DFT results

## Li2BiSbO6 in R3
GGA-PBE results
remark: doubtful: it includes the strain energy of another functional's geometry
ΔEf: -1.34 eV/atom